Calculations on HgZnS2 (P-4m2) with r²SCAN yield an average partial charge on mercury by Bader partitioning of 0.59 e, an average partial charge on zinc by Bader partitioning of 0.97 e and an average partial charge on sulfur by Bader partitioning of -0.78 e.

With r²SCAN, we obtain for Mn (Cmcm) an average partial charge on manganese by Bader partitioning of 0.00 e.

With r²SCAN, we obtain for La2OSe2 (P21/c) an average partial charge on lanthanum by Bader partitioning of 1.95 e, an average partial charge on oxygen by Bader partitioning of -1.37 e and an average partial charge on selenium by Bader partitioning of -1.27 e.

With r²SCAN, we obtain for TiPdPtGa (I-4m2) an average partial charge on titanium by Bader partitioning of 1.51 e, an average partial charge on palladium by Bader partitioning of -0.60 e, an average partial charge on platinum by Bader partitioning of -1.24 e and an average partial charge on gallium by Bader partitioning of 0.33 e.